## gas-phase reaction SiCl3(O2CH) → SiHCl3 + CO2
PBE0-D3(BJ) results
remark: not checked against measurements
reaction enthalpy at 298 K: 57.4 kJ mol⁻¹
entropy of reaction at 298 K and 1 bar: 139 J/(mol K)